Computed values

| Crystal | Symmetry | Case | Theory | Result |
|---|---|---|---|---|
| tantalum carbide | P63/mmc | - | r2SCAN+rVV10 | ⟨ε2^inter⟩ (λ = 800–2500 nm) 60.2; spectrally averaged (700–1350 nm) volume-normalised absorption of a small nanosphere in water 3.1 μm² per μm³; spectrally averaged (400–700 nm) volume-normalised absorption of a small nanosphere in water 20.8 μm² per μm³ |
| Y2BiSe4 | Imma | (112)-oriented surface | DFT (r2SCAN) | E_surf 0.34 J/m² |
| Ba2CuMoO6 | Cmc21 | - | r2SCAN+U | highest magnetic moment on any atom 0.72 μ_B; μ0M 0.00 T; energy change from FM to the most stable non-FM ordering -11 meV per magnetic atom |
| GaAlGeSiAs2 | P3m1 | - | r2SCAN+rVV10 | enthalpy of formation -0.32 eV/atom |
| MgAlCH | R-3m | - | hybrid DFT (HSE06) | calculated minimum vertical gap between the valence and conduction bands 3.74 eV; theoretical density 2.56 g/cm³; signed distance to the hull of all other phases (positive above) 38 meV/atom |
| Ti2Fe3Co3 | P-6m2 | - | DFT (r2SCAN) | average volume per atom 12.3 A^3/atom |
| tetragonal Mo5Si3 | I4/mcm | (210) surface | DFT (r2SCAN) | E_surf 2.61 J/m² |
| PbThTeO6 | P212121 | temperature: 300 | DFT (r2SCAN) | c-axis lattice thermal conductivity at 300 K from the Boltzmann transport equation with r2SCAN 1.77 W/(m·K) |